Compound; Symmetry; Case; Method; Remark; Substitution energy [eV]
monoclinic TiWAl6; C2/m; substitutional Hf impurity at the Ti site, 1/6 substitution; SevenNet-l3i5 (machine-learned potential); doubtful: it relaxed to a cell whose proportions differ from the given one's by over 8%; 0.1
monoclinic Sc2TiZnN; P2/m; substitutional Ga impurity at the Zn site, 1/6 substitution; MACE-MPA-0 (machine-learned potential); -; -0.9
triclinic ordered Mg0.25Cd0.75S0.75Se0.25; P1; substitutional Cu impurity at the Cd site (next to 3 S and 1 Se), 1/12 substitution; MACE-MPA-0 (machine-learned potential); -; 1.0
trigonal Sr3Ti2RuO9; P-3m1; substitutional Ba impurity at the Sr site (site 2 of 2), 1/6 substitution; r2SCAN; -; 0.3
C54 titanium disilicide; -; substitutional Pd impurity at the Si site, 1/24 substitution; PBEsol; -; 1.2
cubic Ra2ScWO6; Fm-3m; substitutional Ta impurity at the W site, 1/4 substitution; r2SCAN; -; -3.3
In3Ga3PAs5; Pm; Sn substituting for In (next to 2 As and 2 P), 1 in 6; HSE06; doubtful; 1.4
monoclinic Al5N4As; Cm; substitutional Sn impurity at the Al site (next to 4 N), 1/15 substitution; r2SCAN; -; 4.6
BaLaNi2As2; P-3m1; Pb substituting for As, 1 in 8; PBEsol; -; 2.2
rhombohedral Al8C3N4; R-3m; substitutional Se impurity at the C site (4-fold site), 1/12 substitution; HSE06; -; 0.9
monoclinic HfGe3Si2N8; C2/m; substitutional C impurity at the N site (next to 1 Ge, 1 Hf and 2 Si), 1/16 substitution; PBEsol; -; 3.4
tetragonal Rh2PdCu9; P4/mmm; substitutional Au impurity at the Cu site (site 3 of 4), 1/36 substitution; PET-OMat-S (machine-learned potential); -; 0.2
trigonal HfVS4; P-3m1; substitutional In impurity at the vanadium site, 1/6 substitution; SevenNet-0 (machine-learned potential); doubtful: it includes the strain energy of another functional's geometry; 1.1
gamma-indium(II) selenide; -; substitutional Ni impurity at the In site (site 2 of 2), 1/14 substitution; HSE06; doubtful: it includes the strain energy of another functional's geometry; 1.5
3R-silver aluminium oxide; -; substitutional Cr impurity at the Al site, 1/16 substitution; r2SCAN; -; 2.1
rhombohedral MoAl5; R-3c; substitutional Mg impurity at the Mo site, 1/8 substitution; r2SCAN; -; 2.7
monoclinic Mo2ReS5Te; Cm; substitutional Sb impurity at the Te site, 1/4 substitution; PET-OMat-S (machine-learned potential); doubtful: it includes the strain energy of another functional's geometry; 0.0
tetragonal SrLaRh2N2; P-4m2; substitutional C impurity at the N site, 1/8 substitution; PBEsol; doubtful; 1.6
tetragonal AgZn2GaO4; I-42m; substitutional Co impurity at the Ag site, 1/4 substitution; SCAN+rVV10; doubtful: it includes the strain energy of another functional's geometry; -0.6
tetragonal Ti4CoSn; P4/mcc; substitutional Al impurity at the Sn site, 1/4 substitution; PBEsol; -; -0.3
β-calcium tetraborate; -; substitutional Sb impurity at the Ca site, 1/4 substitution; PET-OMat-S (machine-learned potential); -; 6.6
Sr6PtBi2; P-62m; Hf substituting for Sr (11-fold site), 1 in 18; rMS-RPBEl; doubtful: it includes the strain energy of another functional's geometry; 2.3
trigonal ZrTaC2; P3m1; substitutional Hf impurity at the Ta site (site 2 of 3), 1/9 substitution; SevenNet-0 (machine-learned potential); -; -0.8
orthorhombic Pd2B; Pnnm; substitutional Ge impurity at the Pd site, 1/16 substitution; r2SCAN; -; 2.3